Calculated properties

With SG4, we obtain for a Lu(Ba) center in BaH5O3Cl (#129) (1 in every 4 substituted) (remark: doubtful: it includes the strain energy of another functional's geometry) a substitution energy of 2.75 eV. With HSE06, we obtain for a neutral Ti(Ga) center in Ti-Ni-Ga compound Ti2Ni2Ga (#127) (30-atom cell, chemical potentials of the pure elements) (remark: doubtful: it includes the strain energy of another functional's geometry) a defect formation enthalpy ΔHf of 1.58 eV.